Computed values

We ran r2SCAN+rVV10 on baddeleyite-structured HfO2(001) covered by Ag(001) (remark: this method failed a lab check: a work of adhesion's change between two substrates) and found that its work of separation is 0.81 J/m², its work of adhesion (at most twice the metal's surface energy) is 0.81 J/m² and its contact angle is 112 degrees.
We ran r2SCAN+rVV10 on SnSe2(0001)/LuNbO4(010) and found that its work of separation is 0.32 J/m², its shortest distance across is 3.13 Å and its interface dipole is -0.26 eV.
We ran r2SCAN on InGaP2(110) contacted by ScSi and found that its interface energy is 0.16 J/m².
We ran a dielectric-dependent hybrid with spin–orbit coupling on NaTa0.25Nb0.75O3/AgTaO3 on AgTaO3(001) (remark: this method failed a lab check: barrier for electrons) and found that its electron barrier from the first layer into the second is 0.483 eV.
We ran r2SCAN+rVV10 on BiOCl(001) covered by Rh(001) (remark: this method failed a lab check: a work of adhesion's change between two substrates) and found that its work of separation is 0.82 J/m², its work of adhesion (at most twice the metal's surface energy) is 0.82 J/m² and its contact angle is 137 degrees.
We ran r2SCAN+rVV10 on InTaO4(110)/YAlO3(100) and found that its work of separation is 1.65 J/m², its shortest distance across is 2.15 Å and its interface dipole is 1.03 eV.
We ran r2SCAN+rVV10 with HSE06 band edges on K2PtS2(001) on a CaGe2O5(10-1) substrate and found that its valence offset (film less substrate) is 2.52 eV and its conduction offset (film less substrate) is 0.25 eV.
When In0.375Ga0.625As/In0.5Al0.375Ga0.125As on InP(001) is calculated with HSE06 with spin–orbit coupling, the electron barrier from the first layer into the second is 0.347 eV, the hole barrier from the first layer into the second is 0.245 eV, the calculated first layer's gap is 0.602 eV and the calculated second layer's gap is 1.194 eV.
When LuRh2(111)/HfMo2(111) is calculated with r2SCAN+rVV10, the work of separation is 5.81 J/m², the shortest distance across is 2.55 Å and the contact potential is 1.51 eV.
When Na2S(111) on a hexagonal CdS(10-10) substrate is calculated with r2SCAN+rVV10 with HSE06 band edges, the valence offset (film less substrate) is -0.57 eV and the conduction offset (film less substrate) is 0.82 eV.
When V-ended VB2(0001) covered by CuZn(110) is calculated with r2SCAN+rVV10, the work of separation is 4.11 J/m², the work of adhesion (at most twice the metal's surface energy) is 3.23 J/m², the contact angle is 0 degrees and the spacing is 2.08 Å.
We ran r2SCAN+rVV10 with HSE06 band edges on Dy(10-10) deposited on HfO2(010) (Pbca) (remark: this method failed a lab check: a barrier's change between two metals on one substrate; 4f levels left out) and found that its electron barrier is 1.25 eV and its hole barrier is 4.76 eV.